{"formula": "Li2CeNdO2Te2", "sg": "P4mm", "xc": "HSE06", "remark": "4f levels left out", "computed E_g [eV]": 2.65}
{"formula": "NiAs-type NiTe", "sg": "P63/mmc", "xc": "HSE06", "computed E_g [eV]": 0.00}
{"formula": "MgNiPdZn", "sg": "F-43m", "xc": "r2SCAN", "computed E_g [eV]": 0.00}
{"formula": "Mn2CrSe4", "sg": "P-1", "xc": "r2SCAN", "computed E_g [eV]": 0.00}
{"formula": "Na3MnGa3O8", "sg": "R-3m", "xc": "r2SCAN+U", "computed E_g [eV]": 2.96}
{"formula": "Se2F", "sg": "P1", "xc": "HSE06", "computed E_g [eV]": 1.13}
{"formula": "C12H16O2", "sg": "P-1", "xc": "HSE06", "computed E_g [eV]": 4.86}
{"formula": "NbVCSe2", "sg": "P3m1", "xc": "HSE06", "computed E_g [eV]": 0.00}
{"formula": "K4Zn2SnGe", "sg": "Amm2", "xc": "HSE06", "computed E_g [eV]": 0.66}
{"formula": "Rb2RuF6", "sg": "P-3m1", "xc": "HSE06", "computed E_g [eV]": 2.49}
{"formula": "RbLiTiCl6", "sg": "P312", "xc": "HSE06", "computed E_g [eV]": 3.68}
{"formula": "Mn2O(BO3)", "sg": "P21/c", "xc": "HSE06", "computed E_g [eV]": 2.51}
{"formula": "Sr2HoOsO6", "sg": "C2/m", "xc": "HSE06", "remark": "4f levels left out", "computed E_g [eV]": 2.13}
{"formula": "CoTi3Te6", "sg": "R-3", "xc": "HSE06", "computed E_g [eV]": 0.00}
{"formula": "Y6Ge2C", "sg": "P21/c", "xc": "r2SCAN", "computed E_g [eV]": 0.00}
{"formula": "C8H15ClN4O3", "sg": "P-1", "xc": "HSE06", "computed E_g [eV]": 3.27}
{"formula": "PbTmInCl6", "sg": "P-31c", "xc": "HSE06", "remark": "4f levels left out", "computed E_g [eV]": 4.30}
{"formula": "BaPb3Te4", "sg": "Cmmm", "xc": "HSE06", "computed E_g [eV]": 1.49}
{"formula": "C13H10BrN3O2", "sg": "P-1", "xc": "HSE06", "computed E_g [eV]": 3.87}
{"formula": "KAg3Cl4", "sg": "I-42m", "xc": "HSE06", "computed E_g [eV]": 2.25}
{"formula": "SrRh6SiBi3", "sg": "P-6m2", "xc": "r2SCAN", "computed E_g [eV]": 0.00}
{"formula": "BaCuMnTe3", "sg": "Cmcm", "xc": "r2SCAN+rVV10", "computed E_g [eV]": 0.00}
{"formula": "Pt2GeSi2", "sg": "P21/m", "xc": "HSE06", "computed E_g [eV]": 0.00}
{"formula": "NiPS", "sg": "P21/c", "xc": "HSE06", "computed E_g [eV]": 0.00}